Computed values

1. TiRu2Cu (P4/mmm), on the lattice of TiRu2Al: DFT (PBEsol) mean distance to the nearest neighbour 2.605 Å, mean distance from the Cu site to its 8 nearest neighbours 2.600 Å
2. Zr2MoN3 (P-3m1), on the lattice of Ti2MoN3: DFT (PBEsol) mean distance to the nearest neighbour 2.104 Å, mean distance from the Zr site to its 6 nearest neighbours 2.139 Å
3. Li3Hg (Fm-3m), +1.6% biaxial strain in the (110) plane, other dimensions held: DFT (PBEsol) mean distance to the nearest neighbour 2.825 Å, shortest distance from Hg to its first shell of neighbours 2.826 Å, longest distance from Hg to its first shell of neighbours 2.854 Å
4. TiSeTe, sheet, on the lattice of MoSeTe: DFT (PBEsol) mean distance to the nearest neighbour 2.587 Å, height between the outermost atoms 3.528 Å, mean distance from the Ti site to its 6 nearest neighbours 2.635 Å
5. kalsilite (KAlSiO4) (P63), +2% biaxial strain in the (0001) plane, other dimensions held: DFT (PBEsol) mean distance to the nearest neighbour 1.844 Å, shortest distance from O to its first shell of neighbours 1.629 Å, longest distance from O to its first shell of neighbours 1.758 Å
6. BaSrZr2O6 (P4/mmm), -4.5% biaxial strain in the (001) plane, other dimensions held: DFT-LDA mean distance to the nearest neighbour 2.145 Å, shortest distance from Zr to its first shell of neighbours 1.964 Å, longest distance from Zr to its first shell of neighbours 2.083 Å
7. Zn6S5Se (P3m1), +1.5% biaxial strain in the (0001) plane, other dimensions held: DFT (PBEsol) mean distance to the nearest neighbour 2.345 Å, shortest distance from S to its first shell of neighbours 2.327 Å, longest distance from S to its first shell of neighbours 2.360 Å
8. LaPt3Ga2 (P6/mmm), +3% biaxial strain in the (0001) plane, other dimensions held: r2SCAN meta-GGA mean distance to the nearest neighbour 2.730 Å, shortest distance from Pt to its first shell of neighbours 2.606 Å, longest distance from Pt to its first shell of neighbours 2.902 Å